Calculated properties

Task: estimate the DD-PBE0 on HSE06 geometries result for the V_Si-Te_Si associate in c-elemental silicon (charge 0, spin 1, about C3v symmetry, nucleus: Si with 3 Si at 2.35 to 2.37 Å, with the most spin, mean of 3 alike) (remark: the ground state is unsure; the isotropic part lacks core polarization).
Answer: Si-29 contact hyperfine constant -182 MHz and anisotropic HF interaction constant b for ²⁹Si (defined by A∥ = a + 2b) -16.8 MHz

Task: estimate the r2SCAN on HSE06 geometries result for the complex formed by silicon-site vanadium and a carbon-on-silicon antisite defect in 4H-carborundum (4H polytype, charge 0, spin 1/2, on the quasi-cubic site of Si and the quasi-cubic site of Si, about C1 symmetry, nucleus: Si with 4 C at 1.87 to 1.89 Å, 3.15 Å from the atom with the most spin) (remark: the isotropic part lacks core polarization).
Answer: Si-29 contact hyperfine constant -30.4 MHz and anisotropic HF interaction constant b for ²⁹Si (defined by A∥ = a + 2b) -2.09 MHz